{"formula": "ordered Cs0.5Rb0.5SnSb", "sg": "P3m1", "xc": "r²SCAN+rVV10", "avg. Bader vol. (Cs) [Å³]": 40.9, "avg. Bader vol. (Rb) [Å³]": 31.3, "avg. Bader vol. (Sn) [Å³]": 39.0, "avg. Bader vol. (Sb) [Å³]": 43.2}
{"formula": "Hf2Ta2AlC3", "sg": "P63/mmc", "xc": "r2SCAN", "avg. Bader vol. (Hf) [Å³]": 10.8, "avg. Bader vol. (Ta) [Å³]": 15.5, "avg. Bader vol. (Al) [Å³]": 17.2, "avg. Bader vol. (C) [Å³]": 12.6}
{"formula": "Sr3Rh2Zn4", "sg": "C2/m", "xc": "r2SCAN", "avg. Bader vol. (Sr) [Å³]": 20.0, "avg. Bader vol. (Rh) [Å³]": 30.5, "avg. Bader vol. (Zn) [Å³]": 23.2}
{"formula": "Ag2Ga4Al3", "sg": "P-1", "xc": "r2SCAN", "avg. Bader vol. (Ag) [Å³]": 20.9, "avg. Bader vol. (Ga) [Å³]": 19.1, "avg. Bader vol. (Al) [Å³]": 13.1}
{"formula": "Mg3ZrIn4", "sg": "I4/mmm", "xc": "r2SCAN", "avg. Bader vol. (Mg) [Å³]": 7.5, "avg. Bader vol. (Zr) [Å³]": 20.9, "avg. Bader vol. (In) [Å³]": 33.2}
{"formula": "C20H13I", "sg": "R-3", "xc": "r²SCAN+rVV10", "avg. Bader vol. (C) [Å³]": 10.5, "avg. Bader vol. (H) [Å³]": 6.8, "avg. Bader vol. (I) [Å³]": 42.5}
{"formula": "SrGeAs2", "sg": "C2/c", "xc": "r²SCAN+rVV10", "avg. Bader vol. (Sr) [Å³]": 20.4, "avg. Bader vol. (Ge) [Å³]": 18.7, "avg. Bader vol. (As) [Å³]": 33.1}
{"formula": "IrV2S4", "sg": "C2/m", "xc": "r2SCAN", "avg. Bader vol. (Ir) [Å³]": 15.2, "avg. Bader vol. (V) [Å³]": 9.8, "avg. Bader vol. (S) [Å³]": 19.7}